Relaxed structures from a DFT study of Si on Al's site near the interface of amorphous Al2O3 on amorphous InGa3Zn2O8

They can include metastable forms and reference structures, such as a clean host or a free molecule. Learned potentials proposed many of the starting structures, and made any amorphous part.

A periodic cell (Al51Ga30In10O158SiZn20, charge +1), relaxed in r2SCAN:
270
Lattice="11 0 0 0 11 0 0 0 25.3497" pbc="T T T"
O 7.866 9.37 0.207
Ga 8.33 3.89 0.292
O 0.271 9.859 0.279
In 2.538 3.896 0.473
Zn 7.57 0.328 0.727
Zn 3.589 0.642 0.662
O 5.601 7.2 0.756
Ga 9.564 9.066 0.935
Ga 5.538 5.245 0.959
Ga 3.433 7.355 1.003
O 3.674 5.478 1.135
O 5.784 3.19 1.203
O 8.932 5.442 1.212
In 10.944 6.167 1.238
O 1.489 7.657 1.16
O 0.317 0.953 1.749
O 2.962 2.253 1.661
O 8.96 2.805 1.654
O 3.27 10.056 1.695
Zn 10.898 2.825 1.8
Zn 1.421 9.67 1.901
O 8.965 10.534 2.131
O 6.261 0.343 2.173
O 0.844 4.439 2.244
O 9.851 7.781 2.323
Ga 6.024 2.085 2.615
O 5.995 5.504 2.798
Zn 8.282 6.407 2.81
O 3.899 7.803 2.786
O 7.239 8 3.107
Ga 10.261 0.338 3.183
Zn 8.654 3.681 3.311
Ga 5.601 7.286 3.328
Ga 3.824 9.829 3.432
Ga 2.823 1.993 3.453
In 7.265 10.013 3.484
O 0.371 9.802 3.591
O 0.937 6.687 3.826
O 7.258 2.439 3.946
O 4.636 2.53 3.858
Zn 4.783 4.568 3.923
Ga 1.276 4.792 4.045
Ga 10.701 8.044 3.961
O 2.838 0.315 4.093
O 10.011 1.864 4.259
O 8.709 5.243 4.332
Zn 2.775 7.118 4.349
O 5.391 9.753 4.38
O 1.736 2.938 4.542
O 3.1 5.194 4.659
O 8.691 10.68 4.898
O 2.929 8.901 5.039
Zn 1.59 10.341 5.131
Ga 8.312 1.517 5.208
O 5.131 7.215 5.155
Ga 5.494 2.435 5.559
O 5.906 4.249 5.625
O 10.034 7.985 5.636
O 0.525 4.694 5.795
Zn 10.702 2.906 5.865
Ga 4.602 8.851 5.975
O 6.653 1.115 6.092
In 7.808 4.988 6.246
Zn 4.807 5.854 6.411
O 8.758 2.856 6.491
In 2.438 3.862 6.523
Zn 10.759 6.316 6.596
O 4.042 2.431 6.719
In 9.138 9.576 6.691
O 0.537 10.295 6.683
O 4.533 10.45 6.984
O 7.1 9.164 7.19
O 0.961 2.457 7.432
O 1.359 7.055 7.444
Ga 6.311 10.805 7.398
O 9.215 5.72 7.501
O 6.322 6.019 7.64
O 3.642 5.091 7.736
Zn 1.496 0.575 7.777
O 4.221 8.054 7.79
Ga 0.862 8.739 7.764
O 8.864 0.255 8.074
Ga 4.446 1.933 8.439
In 8.052 2.219 8.479
O 10.126 8.846 8.471
O 6.133 1.187 8.684
Zn 2.902 6.709 8.692
Ga 3.861 9.8 8.673
In 6.196 7.832 8.769
O 3.155 0.753 8.897
Ga 5.468 4.838 8.942
O 2.023 9.564 8.878
O 7.147 4.008 9.065
Ga 0.386 2.754 9.208
Zn 8.799 5.135 9.273
O 9.662 3.227 9.523
O 5.513 9.729 9.596
O 0.265 0.887 9.704
O 4.521 3.308 9.652
O 1.639 3.977 9.794
Ga 9.607 10.938 9.779
Ga 9.52 7.917 9.928
O 4.879 6.309 9.953
O 7.797 7.324 9.974
Zn 1.923 0.074 10.375
O 10.087 6.244 10.377
Zn 6.311 0.257 10.556
O 8.222 1.01 10.554
O 2.137 6.962 10.6
Ga 3.102 3.37 10.809
O 9.82 9.489 10.988
In 0.791 5.432 11.158
O 3.026 9.827 11.299
O 2.465 1.785 11.516
In 9.156 2.598 11.653
Zn 7.869 6.323 11.737
Ga 4.462 6.385 11.755
Ga 2.224 8.319 11.885
O 5.337 1.053 12.038
O 0.014 3.548 11.98
O 3.54 4.699 12.031
O 8.237 4.473 12.136
O 6.104 6.915 12.406
Zn 3.701 0.192 12.507
O 10.315 1.104 12.822
Ga 1.095 1.59 12.796
Ga 9.88 9.125 12.844
O 3.517 7.491 12.964
O 8.534 7.849 12.963
O 0.665 8.358 12.991
O 0.657 5.671 13.278
Ga 6.2 1.891 13.39
O 1.995 0.096 13.48
Ga 6.771 8.258 13.53
O 8.047 2.137 13.613
O 6.002 3.703 13.657
Al 0.097 4.079 13.699
Al 7.846 4.106 13.824
Zn 4.12 4.162 13.76
O 6.596 10.055 13.758
O 1.326 2.87 14.064
Al 0.742 7.086 14.271
O 9.736 10.048 14.429
Ga 9.474 0.966 14.58
O 9.575 4.051 14.588
O 7.534 5.622 14.787
Al 3.779 7.52 14.8
O 4.239 5.727 15.013
O 5.544 1.383 15.1
O 5.802 7.635 15.082
O 3.41 9.323 15.075
Al 2.053 10.506 15.114
O 2.131 6.819 15.268
O 10.38 7.313 15.333
Al 6.513 10.867 15.292
O 3.331 3.455 15.501
Al 5.914 5.809 15.615
Al 8.818 6.52 15.711
Al 1.508 2.536 15.835
O 8.102 0.399 15.901
O 10.588 1.923 15.894
Al 2.587 5.153 15.883
Al 9.993 9.031 15.943
O 2.354 0.981 16.027
O 0.731 9.696 16.014
Al 4.845 2.725 16.149
O 0.889 4.307 16.089
O 8.308 8.238 16.072
Al 9.912 3.606 16.38
O 5.883 4.147 16.47
O 5.795 9.836 16.504
Al 6.637 8.237 16.721
Al 4.128 9.392 16.711
O 8.191 2.907 16.945
O 9.082 5.221 16.93
O 4.142 7.684 17.021
O 6.763 6.393 17.172
Al 7.405 4.452 17.355
Al 8.069 1.245 17.461
O 2.719 5.33 17.631
O 2.995 10.235 17.646
O 4.42 1.983 17.652
Al 1.242 9.666 17.736
O 1.651 2.554 17.795
Al 2.8 1.062 17.907
Al 2.968 7.011 18.144
O 10.264 9.148 18.057
O 10.421 3.496 18.214
O 1.502 7.995 18.181
O 6.641 0.655 18.328
Al 1.278 4.358 18.261
O 6.946 8.57 18.448
O 9.456 0.837 18.483
Al 0.028 1.82 18.534
O 0.993 0.218 18.586
O 0.242 5.777 18.62
Al 9.582 5.079 18.939
Al 7.353 6.867 18.919
Al 10.849 7.499 18.874
O 7.635 4.809 19.085
O 9.105 6.894 19.097
Al 5.248 1.605 19.204
Al 9.541 10.262 19.332
Al 6.48 10.102 19.352
O 3.519 0.985 19.661
O 4.846 9.384 19.692
O 3.526 6.835 19.793
O 6.071 2.962 20.132
O 1.937 4.232 20.07
O 6.054 6.47 20.074
O 8.044 10.072 20.229
O 0.543 1.894 20.256
Al 1.072 0.159 20.472
Al 6.253 4.742 20.522
O 5.827 0.517 20.633
O 0.274 7.664 20.601
O 2.232 9.784 20.597
O 9.962 4.713 20.675
Al 4.99 7.844 20.652
Al 3.901 10.539 20.672
Al 2.986 5.494 20.791
O 10.522 10.34 20.764
Al 1.355 3.034 21.251
O 4.437 4.641 21.392
Al 0.035 6.056 21.378
Al 6.666 1.885 21.487
Al 1.838 8.2 21.509
O 6.324 8.55 21.682
O 1.777 6.229 21.864
O 3.662 8.159 21.908
Al 7.682 9.553 21.888
O 8.354 2.381 22.045
O 7.307 4.901 22.033
Al 9.023 4.268 22.155
O 1.09 0.395 22.278
O 2.756 2.473 22.256
O 4.002 10.951 22.493
O 0.361 3.677 22.56
Al 10.709 10.169 22.574
Al 4.198 3.424 22.662
O 9.836 6.09 22.675
O 9.179 9.053 22.713
O 7.185 0.077 22.871
O 5.705 2.503 22.851
Al 2.555 0.842 23.045
O 0.899 8.82 23.025
Al 8.493 1.282 23.462
Al 6.658 5.766 23.451
O 5.078 6.371 23.488
Al 4.294 7.899 23.499
Al 5.454 10.796 23.538
Al 9.303 7.481 23.551
O 10.011 0.438 23.883
O 9.395 3.922 24.043
Si 0.048 3.824 24.122
O 7.653 7.101 24.074
O 5.436 9.145 24.179
O 4.081 3.495 24.431
O 2.949 8.011 24.637
O 2.118 0.603 24.706
Al 5.753 2.61 24.765
O 6.703 4.575 24.835
Al 1.121 8.37 24.767
O 5.174 0.878 24.901
O 7.611 1.935 24.869
O 0.87 5.006 24.896
O 10.34 7.659 24.981
O 0.411 2.556 25.079
Al 6.642 8.197 25.084
Al 0.399 0.696 25.237

A periodic cell (Al51Ga30In10O158SiZn20, net moment 1 μB), relaxed in r2SCAN:
270
Lattice="11 0 0 0 11 0 0 0 25.3497" pbc="T T T"
O 7.874 9.378 0.187
Ga 8.332 3.907 0.286
O 0.277 9.861 0.267
In 2.534 3.896 0.479
Zn 7.592 0.342 0.735
Zn 3.592 0.637 0.667
O 5.588 7.197 0.714
Ga 9.567 9.071 0.928
Ga 5.535 5.246 0.958
Ga 3.441 7.363 0.998
O 3.672 5.483 1.122
O 5.782 3.194 1.195
O 8.936 5.461 1.188
In 10.955 6.171 1.247
O 1.496 7.662 1.15
O 8.961 2.814 1.635
O 0.318 0.946 1.748
O 2.969 2.247 1.655
O 3.276 10.036 1.676
Zn 10.897 2.817 1.809
Zn 1.419 9.682 1.902
O 8.97 10.542 2.113
O 6.261 0.347 2.161
O 0.861 4.43 2.225
O 9.853 7.789 2.313
Ga 6.023 2.089 2.612
O 5.995 5.512 2.79
Zn 8.281 6.411 2.795
O 3.909 7.797 2.783
O 7.233 8.011 3.06
Ga 10.254 0.336 3.196
Zn 8.679 3.671 3.317
Ga 5.608 7.289 3.347
Ga 3.828 9.819 3.42
Ga 2.826 1.992 3.451
In 7.268 10.02 3.481
O 0.373 9.8 3.59
O 0.932 6.681 3.791
O 7.262 2.449 3.932
O 4.636 2.531 3.853
Zn 4.786 4.572 3.924
Ga 1.278 4.786 4.036
Ga 10.699 8.041 3.957
O 2.839 0.305 4.071
O 10.005 1.896 4.235
O 8.714 5.255 4.314
Zn 2.765 7.117 4.338
O 5.395 9.741 4.369
O 1.737 2.938 4.535
O 3.098 5.202 4.651
O 8.72 10.694 4.871
O 2.937 8.893 5.032
Zn 1.599 10.335 5.13
Ga 8.309 1.527 5.202
O 5.158 7.212 5.166
Ga 5.486 2.436 5.562
O 5.904 4.249 5.618
O 10.035 7.983 5.633
O 0.52 4.703 5.782
Zn 10.695 2.914 5.865
Ga 4.611 8.848 5.974
O 6.648 1.102 6.064
In 7.815 5.001 6.229
Zn 4.815 5.848 6.418
O 8.745 2.869 6.484
In 2.434 3.873 6.529
Zn 10.761 6.318 6.598
O 4.031 2.426 6.716
In 9.142 9.582 6.684
O 0.553 10.291 6.69
O 4.537 10.45 6.979
O 7.1 9.161 7.176
O 0.95 2.467 7.426
Ga 6.319 10.807 7.389
O 9.215 5.726 7.504
O 1.355 7.052 7.46
O 6.334 6.007 7.646
O 3.649 5.092 7.745
Zn 1.504 0.596 7.755
O 4.228 8.049 7.781
Ga 0.866 8.742 7.778
O 8.85 0.26 8.065
Ga 4.438 1.929 8.437
In 8.046 2.232 8.478
O 10.126 8.865 8.484
O 6.13 1.187 8.675
Zn 2.909 6.714 8.694
Ga 3.866 9.795 8.666
In 6.205 7.832 8.761
O 3.147 0.744 8.893
O 2.038 9.529 8.908
Ga 5.472 4.834 8.953
O 7.146 4.01 9.126
Ga 0.382 2.75 9.206
Zn 8.798 5.136 9.272
O 9.661 3.23 9.527
O 5.509 9.723 9.6
O 0.26 0.884 9.705
O 4.519 3.299 9.657
O 1.639 3.974 9.797
Ga 9.602 10.928 9.767
Ga 9.521 7.92 9.933
O 4.881 6.314 9.955
O 7.796 7.334 9.99
Zn 1.91 0.053 10.364
O 10.083 6.245 10.392
Zn 6.312 0.254 10.548
O 8.218 1 10.557
O 2.156 6.957 10.621
Ga 3.1 3.367 10.81
O 9.822 9.487 11.003
In 0.794 5.431 11.151
O 3.019 9.835 11.323
O 2.467 1.784 11.527
In 9.145 2.593 11.643
Zn 7.867 6.315 11.732
Ga 4.451 6.39 11.75
Ga 2.223 8.323 11.895
O 5.341 1.054 12.042
O 0.013 3.535 11.975
O 3.54 4.699 12.035
O 8.248 4.471 12.161
O 6.1 6.901 12.418
Zn 3.689 0.217 12.501
O 10.308 1.111 12.84
Ga 1.087 1.598 12.796
Ga 9.876 9.117 12.85
O 3.518 7.492 12.976
O 8.535 7.834 12.986
O 0.667 8.357 13.01
O 0.648 5.665 13.282
Ga 6.201 1.888 13.393
O 1.987 0.109 13.493
Ga 6.769 8.249 13.529
O 8.045 2.137 13.634
O 6.002 3.699 13.679
Al 0.08 4.074 13.68
Al 7.847 4.097 13.838
Zn 4.121 4.162 13.757
O 6.599 10.045 13.767
O 1.309 2.878 14.079
Al 0.742 7.078 14.276
O 9.734 10.042 14.438
Ga 9.474 0.962 14.586
O 9.581 4.052 14.605
O 7.534 5.611 14.805
Al 3.778 7.516 14.803
O 4.24 5.723 15.022
O 5.544 1.376 15.107
O 5.803 7.629 15.091
O 3.406 9.319 15.085
Al 2.05 10.505 15.116
O 2.131 6.81 15.275
O 10.386 7.306 15.346
Al 6.514 10.862 15.296
O 3.331 3.45 15.504
Al 5.913 5.804 15.621
Al 8.822 6.514 15.714
Al 1.504 2.532 15.843
O 8.102 0.393 15.909
O 10.588 1.919 15.915
Al 2.595 5.148 15.891
Al 9.994 9.025 15.946
O 2.353 0.978 16.035
O 0.731 9.694 16.021
Al 4.846 2.72 16.149
O 0.9 4.303 16.137
O 8.311 8.229 16.084
Al 9.911 3.601 16.391
O 5.879 4.144 16.483
O 5.796 9.832 16.509
Al 6.637 8.232 16.726
Al 4.128 9.39 16.717
O 9.082 5.218 16.94
O 8.188 2.905 16.95
O 4.146 7.684 17.03
O 6.758 6.388 17.182
Al 7.402 4.45 17.359
Al 8.068 1.242 17.465
O 2.732 5.329 17.639
O 4.42 1.979 17.654
Al 1.244 9.663 17.74
O 2.996 10.232 17.653
O 1.653 2.545 17.806
Al 2.8 1.058 17.91
Al 2.971 7.009 18.148
O 10.264 9.143 18.062
O 10.416 3.491 18.222
Al 1.273 4.357 18.241
O 1.503 7.991 18.183
O 6.641 0.65 18.329
O 9.455 0.835 18.487
Al 0.028 1.817 18.534
O 6.946 8.565 18.454
O 0.989 0.212 18.589
O 0.24 5.777 18.613
Al 9.582 5.077 18.94
Al 7.352 6.863 18.924
Al 10.849 7.495 18.876
O 7.635 4.805 19.09
O 9.104 6.892 19.104
Al 5.248 1.599 19.205
Al 9.545 10.261 19.333
Al 6.479 10.096 19.358
O 3.518 0.98 19.663
O 4.841 9.38 19.685
O 3.525 6.835 19.798
O 6.076 2.953 20.129
O 1.93 4.233 20.065
O 6.05 6.463 20.074
O 8.049 10.076 20.227
O 0.541 1.891 20.257
Al 1.072 0.157 20.474
Al 6.25 4.734 20.522
O 5.826 0.509 20.63
O 0.277 7.657 20.601
O 2.228 9.78 20.59
O 9.964 4.712 20.675
Al 4.991 7.841 20.651
Al 3.898 10.531 20.672
Al 2.985 5.488 20.786
O 10.523 10.337 20.766
Al 1.353 3.034 21.247
O 4.435 4.627 21.376
Al 0.039 6.051 21.382
Al 6.668 1.875 21.487
Al 1.84 8.198 21.51
O 6.332 8.555 21.659
O 1.783 6.227 21.865
O 3.665 8.173 21.903
Al 7.687 9.556 21.886
O 8.357 2.378 22.038
O 7.309 4.898 22.027
O 2.755 2.473 22.249
Al 9.024 4.265 22.153
O 1.095 0.393 22.276
O 4.001 10.952 22.487
O 0.361 3.679 22.555
Al 10.711 10.169 22.577
Al 4.198 3.422 22.658
O 9.834 6.091 22.672
O 9.181 9.052 22.708
O 5.705 2.502 22.843
O 7.184 0.083 22.858
Al 2.557 0.845 23.046
O 0.902 8.819 23.02
Al 6.658 5.767 23.444
O 5.077 6.368 23.436
Al 8.495 1.285 23.46
Al 4.297 7.896 23.493
Al 5.454 10.8 23.534
Al 9.305 7.481 23.552
O 10.012 0.438 23.874
O 9.394 3.918 24.031
Si 0.049 3.822 24.118
O 7.65 7.105 24.062
O 5.443 9.145 24.161
O 4.08 3.498 24.424
O 2.952 8.01 24.625
O 2.12 0.605 24.703
Al 5.751 2.612 24.763
O 6.701 4.578 24.824
Al 1.125 8.369 24.765
O 5.165 0.882 24.89
O 7.606 1.934 24.858
O 0.868 5.007 24.886
O 10.346 7.661 24.973
O 0.407 2.552 25.07
Al 6.648 8.205 25.078
Al 0.402 0.697 25.24

A periodic cell (Al51Ga30In10O158SiZn20, charge +1), relaxed in r2SCAN:
270
Lattice="11 0 0 0 11 0 0 0 25.3497" pbc="T T T"
Ga 8.435 3.981 0.219
O 7.898 9.364 0.203
In 2.429 3.776 0.314
O 0.336 9.966 0.316
Zn 7.569 0.34 0.725
Zn 3.701 0.661 0.701
O 5.662 7.096 0.664
Ga 5.489 5.16 0.934
Ga 9.619 9.144 0.946
O 3.614 5.405 1.031
Ga 3.438 7.287 0.975
O 9.011 5.536 1.115
O 5.84 3.171 1.18
O 1.548 7.76 1.194
In 0.032 6.26 1.363
O 8.979 2.87 1.582
Zn 10.916 2.902 1.607
O 3.088 2.275 1.658
O 3.336 10.079 1.717
O 0.42 1.017 1.831
Zn 1.471 9.787 1.941
O 8.994 10.6 2.127
O 6.27 0.344 2.175
O 0.827 4.477 2.266
O 9.859 7.853 2.351
Ga 6.024 2.091 2.62
Zn 8.315 6.411 2.748
O 3.948 7.765 2.736
O 5.957 5.462 2.77
O 7.24 7.988 3.045
Ga 10.298 0.411 3.183
Zn 8.702 3.646 3.294
Ga 5.626 7.239 3.315
Ga 2.814 1.992 3.42
Ga 3.878 9.85 3.44
In 7.297 9.999 3.461
O 0.385 9.855 3.623
O 0.921 6.71 3.787
O 7.282 2.434 3.925
O 4.643 2.522 3.865
Zn 4.755 4.55 3.917
Ga 1.273 4.786 4.039
Ga 10.717 8.101 3.981
O 2.88 0.328 4.11
O 9.981 1.896 4.288
O 8.698 5.242 4.28
Zn 2.776 7.126 4.262
O 5.437 9.748 4.391
O 1.758 2.942 4.544
O 3.09 5.218 4.658
O 8.676 10.677 4.916
O 2.969 8.886 4.999
O 5.187 7.198 5.146
Zn 1.641 10.341 5.14
Ga 8.291 1.516 5.217
Ga 5.465 2.426 5.568
O 5.889 4.236 5.622
O 10.057 8.005 5.655
O 0.516 4.708 5.783
Zn 10.663 2.942 5.878
Ga 4.636 8.826 5.957
O 6.636 1.12 6.1
In 7.795 4.991 6.197
Zn 4.796 5.85 6.402
O 8.724 2.868 6.503
In 2.43 3.865 6.506
Zn 10.756 6.321 6.607
O 4.014 2.415 6.724
In 9.121 9.575 6.696
O 0.597 10.294 6.702
O 4.528 10.427 6.974
O 7.091 9.155 7.201
O 0.936 2.483 7.429
Ga 6.301 10.799 7.395
O 9.193 5.716 7.47
O 1.349 7.045 7.473
O 6.318 5.993 7.633
Zn 1.503 0.625 7.735
O 3.636 5.077 7.73
O 4.23 8.027 7.762
Ga 0.87 8.741 7.778
O 8.841 0.262 8.071
Ga 4.42 1.914 8.439
In 8.026 2.23 8.488
O 10.124 8.853 8.461
O 6.109 1.174 8.688
Zn 2.907 6.699 8.688
Ga 3.859 9.765 8.654
In 6.19 7.808 8.763
O 3.127 0.718 8.865
Ga 5.456 4.819 8.937
O 2.046 9.464 8.949
O 7.133 4.004 9.114
Ga 0.37 2.749 9.21
Zn 8.782 5.153 9.254
O 9.654 3.237 9.53
O 5.5 9.709 9.598
O 0.251 0.878 9.696
O 4.499 3.286 9.652
O 1.628 3.958 9.81
Ga 9.579 10.956 9.777
O 4.878 6.295 9.94
Ga 9.519 7.902 9.903
O 7.804 7.272 9.954
Zn 1.909 0.029 10.343
O 10.145 6.248 10.319
Zn 6.283 0.259 10.556
O 8.2 1.031 10.555
O 2.249 6.907 10.674
Ga 3.088 3.342 10.818
O 9.767 9.485 10.962
In 0.794 5.408 11.174
O 3.022 9.834 11.329
O 2.445 1.745 11.493
In 9.147 2.639 11.651
Zn 7.756 6.321 11.722
Ga 4.336 6.407 11.716
Ga 2.209 8.337 11.901
O 0.001 3.559 12.039
O 3.517 4.674 12.037
O 5.311 1.056 12.051
O 8.177 4.49 12.131
O 6.005 6.946 12.383
Zn 3.662 0.209 12.527
O 10.274 1.108 12.8
Ga 1.056 1.567 12.757
Ga 9.819 9.113 12.799
O 0.614 8.357 12.95
O 3.462 7.497 13.018
O 8.461 7.85 12.952
O 0.708 5.662 13.274
Ga 6.172 1.897 13.399
O 1.944 0.075 13.493
Ga 6.693 8.269 13.506
O 8.019 2.148 13.617
O 5.971 3.706 13.698
Al 0.16 4.085 13.803
Al 7.825 4.112 13.821
Zn 4.092 4.181 13.771
O 6.556 10.061 13.785
O 1.379 2.808 14.024
Al 0.738 7.093 14.228
O 9.695 10.066 14.368
Ga 9.444 0.997 14.554
O 9.543 4.069 14.563
O 7.504 5.615 14.81
Al 3.736 7.532 14.845
O 4.192 5.731 15.047
O 5.524 1.393 15.12
O 5.789 7.633 15.099
O 3.375 9.343 15.102
Al 2.009 10.508 15.133
O 2.079 6.85 15.295
O 10.351 7.329 15.255
Al 6.489 10.879 15.316
O 3.293 3.469 15.54
Al 5.879 5.81 15.624
Al 8.811 6.526 15.681
Al 1.506 2.538 15.803
O 0.802 4.326 15.84
Al 9.962 9.04 15.825
O 8.095 0.411 15.905
O 10.578 1.952 15.886
Al 2.502 5.163 15.864
O 0.66 9.712 16.043
O 2.321 0.977 16.053
O 8.317 8.248 16.083
Al 4.82 2.737 16.16
Al 9.926 3.656 16.345
O 5.866 4.152 16.502
O 5.768 9.835 16.526
Al 6.64 8.248 16.713
Al 4.094 9.398 16.738
O 8.225 2.945 16.938
O 9.122 5.268 16.932
O 4.076 7.675 16.988
O 6.76 6.395 17.178
Al 7.42 4.481 17.328
Al 8.074 1.28 17.454
O 2.533 5.353 17.62
O 4.39 1.968 17.652
O 2.929 10.21 17.667
O 1.634 2.616 17.776
Al 1.163 9.671 17.779
Al 2.761 1.055 17.911
Al 2.914 7.019 18.128
O 10.473 3.605 18.241
O 1.424 7.964 18.201
O 10.285 9.211 18.212
O 6.65 0.665 18.317
O 6.955 8.567 18.444
O 9.459 0.933 18.51
Al 0.035 1.881 18.546
Al 1.312 4.339 18.486
O 0.99 0.281 18.598
Al 7.349 6.874 18.908
Al 9.538 5.071 19.037
Al 10.805 7.581 19.001
O 7.644 4.779 19.074
O 9.107 6.88 19.086
Al 5.231 1.584 19.185
O 0.298 5.762 19.151
Al 6.483 10.09 19.346
Al 9.565 10.373 19.389
O 4.83 9.37 19.628
O 3.488 0.974 19.668
O 3.617 6.803 19.708
O 6.088 2.908 20.13
O 2.121 4.17 20.113
O 6.088 6.446 20.073
O 8.057 10.12 20.219
O 0.579 1.994 20.271
Al 1.117 0.234 20.485
Al 6.234 4.707 20.5
O 5.786 0.457 20.595
Al 5.016 7.843 20.606
O 2.216 9.797 20.594
O 0.186 7.776 20.719
Al 3.91 10.508 20.664
O 9.781 4.733 20.826
Al 3.1 5.516 20.774
O 10.532 10.491 20.819
Al 0.159 6.003 21.173
Al 1.488 3.021 21.326
O 4.51 4.624 21.381
Al 6.634 1.769 21.471
Al 1.832 8.243 21.548
O 6.37 8.559 21.584
O 1.869 6.329 21.721
O 3.703 8.186 21.872
Al 7.731 9.53 21.86
O 8.351 2.219 21.981
O 7.271 4.827 22.013
Al 8.81 3.948 22.062
O 1.172 0.485 22.278
O 2.876 2.444 22.278
O 0.656 4.025 22.485
O 4.058 10.909 22.491
Al 10.778 10.25 22.603
Al 4.288 3.421 22.672
O 9.239 9.069 22.682
O 7.198 0.034 22.838
O 5.765 2.462 22.838
O 10.388 6.198 22.891
Al 2.65 0.831 23.073
O 0.962 8.913 23.071
Al 6.705 5.748 23.436
O 5.135 6.368 23.385
Al 8.524 1.183 23.465
Al 4.327 7.878 23.473
Al 9.442 7.559 23.578
Al 5.493 10.742 23.55
Si 10.944 4.798 23.688
O 9.43 4.071 23.83
O 10.078 0.459 23.873
O 7.771 7.076 23.98
O 5.508 9.086 24.148
O 4.168 3.496 24.425
O 2.987 7.988 24.616
O 2.247 0.546 24.722
O 7.679 1.924 24.821
Al 5.832 2.594 24.756
O 6.764 4.546 24.793
Al 1.181 8.468 24.819
O 5.269 0.847 24.898
O 0.844 5.268 24.926
O 10.383 7.791 25.038
O 0.655 2.642 25.135
Al 6.72 8.141 25.06
Al 0.552 0.826 25.281
